Computed values

| Crystal | Symmetry | Theory | Result |
|---|---|---|---|
| Pd3C (palladium carbide) | P6_322 | GGA-PBEsol | volume 12.8 Å^3/atom |
| L12 Pd3La | Pm-3m | r²SCAN | E_form -0.83 eV per atom |